At the HSE06 on r²SCAN+rVV10 geometries level, perovskite BaTiO3 with 1 Mg for Ti and 2 Nb for Ti in 8 formula units (lowest arrangement found, stress-free, space group Cm) (remark: not checked against measurements) shows a calculated bandgap energy of 3.6 eV.

At the HSE06 ΔSCF on r²SCAN geometries level, the complex formed by an interstitial H atom and Ti substituting for Hf in hafnium(IV) silicate (I4₁/amd) (charge +1, atom: O with 1 H at 0.99 Å, 1 Si at 1.71 Å, 1 Ti at 2.30 Å and 1 Hf at 2.46 Å, 1.0 Å from the defect) (remark: such values missed their lab check) shows a change in oxygen 1s binding energy from its perfect-crystal value of 2.64 eV.

According to PBEsol on HSE06 geometries, Y substituting for Zr in zircon-type ZrSiO₄ (charge 0, spin 1/2, about C1 symmetry, nucleus: O with 1 Si at 1.64 Å and 2 Zr at 2.16 to 2.28 Å, 2.69 Å from the atom with the most spin) (remark: the defect's images may have set the spin's place) has an isotropic ¹⁷O HFCC of -3.45 MHz, an anisotropic part b of the ¹⁷O hyperfine interaction (A∥ = a_iso + 2b) of -2.76 MHz, a ¹⁷O nuclear quadrupole coupling e²Qq/h of 2.95 MHz and a spin-up minus spin-down electron count in the atom's Voronoi cell of 0.016 electrons.

According to PBEsol ΔSCF on r²SCAN+rVV10 geometries, an N atom (in C6H19N3OTa; bonded to 2 C and Ta; N-C 1.46 Å, N-Ta 1.98 Å; one of 2 alike) of the adsorbed product of the step O-Ta(NMe2)4* + H2O → O-Ta(NMe2)3(OH)* + HNMe2 (earlier: Ta(NMe2)5 binds at O-H and loses NMe2 as HNMe2) on α-cristobalite SiO₂ (101) with silanol number α_OH = 4.9 nm⁻² (single silanols) (coverage 0.61 per nm²) (remark: not checked against measurements; the product may have lower forms) has a shift of the N 1s binding energy relative to N bonded to 2 C and Ta in gaseous Ta(NMe2)5, mean over 5 alike atoms of 1.12 eV.

At the harmonic transition-state theory on rev-vdW-DF2 level, CH₃CH₂I(ads) → CH₃CHI(ads) + H(ads) on Rh(111) at a F precoverage of 9.9 nm⁻² (1.01 nm² cell) (remark: this method missed its lab check on clean surfaces' barriers; an adsorbed state may be short-lived) shows a log10 k_b (s⁻¹ per site, unit coverages) at 300 °C of 8.7.

According to PBEsol ΔSCF on r²SCAN+rVV10 geometries, a surface Zr atom (bonded to 6 O; 1.9 Å below the adsorbate-free surface's top heavy atom) beside the adsorbed product of the step O-H* + (O)2Zr(NMe2)2* → (O)3Zr(NMe2)* + HNMe2 (earlier: Zr(NMe2)4 binds at O-H and loses NMe2 as HNMe2, then the grafted group loses NMe2 as HNMe2 to another O-H) on OH-terminated m-ZrO₂(1̄11) (4.5 bridging OH nm⁻²) (coverage 0.75 per nm²) (remark: its lab check passed, but had no case like this; the product may have lower forms; less sure for a transition metal in a compound) has a Zr 3d5/2 CLS relative to the substrate component of -0.05 eV.

According to harmonic transition-state theory on optB88-vdW//rev-vdW-DF2, the reaction Ta((CH3)3CN)(N(CH3)2)3* → Ta(N(CH3)2)3* + (CH3)3CN* on N-terminated ε-TaN(10-11) (remark: the same calculation in rev-vdW-DF2 missed its lab check on barriers; a much lower path may exist) has a log10 of the rate constant of the forward reaction in s⁻¹ at 200 °C of 1.1, a log10 of the rate constant of the forward reaction in s⁻¹ at 300 °C of 3.1, a log10 of the rate constant of the forward reaction in s⁻¹ at 400 °C of 4.6, a log10 k_b (s⁻¹ per site, unit coverages) at 300 °C of -11.1 and a log10 of the reactive sticking coefficient at 300 °C of 0.0.

According to HSE06, a P vacancy near the interface between HfO₂ and In-terminated InP(001) (2.0 Å into the InP from interface 2, the lower cation-terminated (001) face of InP against HfO2, at a site bonded to 4 In) (remark: one site in one model; one charge is only metastable; includes a wider rearrangement of the stack; this method missed its lab check) has a trap energy E_T − E_V for the -1/-2 transition, with respect to the InP valence band of 1.82 eV, a trap level (-1/-2) below E_C of InP of -0.49 eV, a thermodynamic charge-state transition energy (-1/-2) measured from the valence band top of amorphous HfO₂ of 3.35 eV and a thermodynamic transition level (-1/-2), energy below the conduction band minimum of amorphous HfO₂ of 2.20 eV.

At the r²SCAN+rVV10 level, the etch step (*Si)Si(OH)3 + H2O(g) → *SiH + Si(OH)4(g) (H2O breaking the last Si-Si back bond; once the site has reacted with 2 H2O) on Si₀.₅Ge₀.₅(100)-(2×1):H (one H per dimer atom) (at the Si that starts bonded to O at 1.63, O at 1.64, O at 1.64 and Si at 2.35 Å, whose 2.35 Å bond breaks, 1.22 nm² cell) (remark: not checked against measurements; one random arrangement of the alloy) shows a reactant adsorption energy (negative if bound) of -0.45 eV.

At the rev-vdW-DF2 on r²SCAN+rVV10 geometries level, the reaction La-O + CH3OH → La-OCH3 + H-O of one molecule with one La-O bond in La₂Si₂O₇ with an amorphous structure (at one 2.16 Å bond picked for a low transition state and for a low product, with the attacked La bonded to 6 O, and the leaving O to 3 La at angles of 127° and 138° to the bond) (remark: barely checked against measurements; a learned potential made the glass; other bonds change too; probably about 0.2 eV too low, to judge by coupled cluster on molecules; the search is unsure in glasses with a metal; the attacked bond doesn't fully break) shows a TS energy (relative to the isolated molecule and bare glass) of -0.14 eV.

According to binary-encounter-Bethe (BEB) theory on G0W0 levels//ωB97X-D3(BJ), gaseous GaCl2I (name: dichloroiodogallium) (remark: not checked against measurements) has a total ionization cross section at an incident electron energy of 100 eV of 13.5 Å², a total ionization cross section at an incident electron energy of 200 eV of 10.5 Å², a total ionization cross section at an incident electron energy of 500 eV of 6.20 Å² and a total ionization cross section at an incident electron energy of 1000 eV of 3.81 Å².

At the r²SCAN-D4//ωB97X-D3(BJ) level, the gas-phase conversion of Ta(CH₃)₃Cl₂ to Ta(NH₂NH)(CH₃)₃Cl via protonolysis by N₂H₄ with release of HCl (remark: the same calculation in ωB97M-V missed its lab check on activation energies; one step's saddle wasn't found in DFT) shows a singlet TS enthalpy at 298 K with respect to the isolated reactants (step 2 of 2) of -17.6 kJ/mol.

According to CCSD(T)//ωB97X-D3(BJ), the gas-phase ion-pair formation e⁻ + TiCpBr2 → TiCpBr⁺ + Br⁻ + e⁻ (remark: not checked against measurements; some of this molecule's thresholds have a large triples correction) has a thermochemical onset at 0 K of 7.41 eV.

According to harmonic transition-state theory on optB88-vdW//rev-vdW-DF2, the step HCl* → Cl* + H* on the Al-terminated Al₃Ta(110) surface with a Cl precoverage of 8.6 nm⁻² (1.4 nm² cell) (remark: the same calculation in rev-vdW-DF2 missed its lab check on clean surfaces' barriers; the surface itself rearranges; the layer has a lower arrangement that the search missed; may include a further rebuilding of the surface) has a log10 of the rate constant of the forward reaction in s⁻¹ at 200 °C of 4.1, a log10 of the rate constant of the forward reaction in s⁻¹ at 300 °C of 5.5 and a log10 of the rate constant of the forward reaction in s⁻¹ at 400 °C of 6.4.

According to RPBE ΔSCF on r²SCAN+rVV10 geometries, an As atom (bonded to 3 H, and to W of the surface) of intact adsorbed AsH3 on uncovered (110) face of tungsten (coverage 0.88 per nm²) (remark: not checked against measurements; at best metastable, as a reacted form is lower) has a work-function-corrected As 3d5/2 binding energy shift vs. As with 3 bonded H neighbours in AsH₃ vapour (Φ of the adsorbate-free surface added) of -1.81 eV.

According to HSE06, an N vacancy near the interface of Si₃N₄ on polar Al₀.₂₅Ga₀.₇₅N surfaces (5.0 Å into the amorphous Si3N4 from interface 1, the metal face, (0001), of Al0.25Ga0.75N against Si3N4, at a site bonded to 3 Si) (remark: one site in one model; includes a wider rearrangement of the stack; this method missed its lab check) has a defect effective U parameter centered on charge state 0 of 0.59 eV.

At the GGA-PBEsol level, a 3-atom Pt cluster on the bare InP(110) surface (lowest form found, including any reaction with the surface) (remark: the same calculation in r2SCAN+rVV10 missed its lab check; may include a change of the surface itself; an atom lies within the surface; it reacts with the surface, and a lower structure may well be missing; the program warned about an electronic state) shows an E_bind per atom, free-atom reference (positive = stable) of 6.68 eV.

At the r²SCAN level, an O atom (bonded to 4 Ga; to 3 Ga without the defect; 2.78 Å from the defect) at an O vacancy (charge +2; the missing O was bonded to 3 Ga; nearest metals Ga at 1.9 Å, Ga at 2.2 Å, Ga at 2.9 Å, Ga at 3.0 Å and Ga at 3.2 Å) in glassy Ga₂O₃ (remark: such values missed their lab check; a learned potential made the glass; includes a lasting rearrangement of the glass) shows a C_Q(¹⁷O) of 3.70 MHz and an EFG tensor asymmetry of 0.65.

At the r²SCAN+rVV10 level, the ligand transfer F* + SiF2Cl2 → Cl* + SiF3Cl, which hands Cl to a top La atom (originally bonded to 9 F) on LaF₃(0001) slab (1.33 nm² cell) (remark: this method missed its lab check on barriers; a higher saddle may lie on the way; other bonds change too) shows a forward activation barrier starting from the adsorbed reactant of 0.47 eV.

According to HSE06, S on O's site in alpha-Al2O3 (R-3c) has a most positive stable charge of 5 e.

At the ωB97X-D3(BJ) level, the gas-phase reaction PtH(CH₃)(COD) + BH₃ → PtH₂(COD) + BH₂CH₃ (cod: 1,5-cyclooctadiene) shows a r(Pt–C) of the reacting bond in the first reactant of 2.06 angstrom, a first-reactant Mayer bond order for the Pt–C bond that undergoes reaction of 0.91, a Hirshfeld atomic charge on platinum in reactant 1 of 0.27 e, a B–H bond length (reacting bond, second reactant) of 1.20 angstrom, a Mayer bond order in reactant 2 of the B–H bond involved in the reaction of 0.98 and a q(B) (Hirshfeld, second reactant) of 0.18 e.

According to harmonic transition-state theory on rev-vdW-DF2, the reaction SiHBr3* → SiBr3* + H* on Si-terminated Mo5Si3(110) (remark: this method missed its lab check on barriers; the saddle is mainly another motion than the bond's breaking) has a log10 of the rate constant of the forward reaction in s⁻¹ at 200 °C of 11.8, a log10 of the rate constant of the forward reaction in s⁻¹ at 300 °C of 11.9, a log10 of the rate constant of the forward reaction in s⁻¹ at 400 °C of 12.0, a log10 k_b (s⁻¹ per site, unit coverages) at 300 °C of 0.1 and a log10 of the reactive sticking coefficient at 300 °C of -0.5.

According to HSE06 at r²SCAN's lattice, the complex formed by S substituting for O and Na substituting for Zn in wurtzite zinc monoxide (P6₃mc) (charge +1, C1 symmetry, local vibrational mode: the 2nd highest of 3 found about its light atoms, in a phonon gap) (remark: its lab check passed, but had no case like this) has a harmonic frequency ω of 316 cm^-1.

According to HISS, Cu substituting for Si in sinoite (disilicon dinitride oxide) (net spin 4 μB at charge +1 and 3 μB at charge 0) has a ΔQ in the one-dimensional configuration coordinate diagram (+1/0) of 1.44 amu^½ Å and a largest atom displacement on changing charge state, +1/0 of 0.18 angstrom.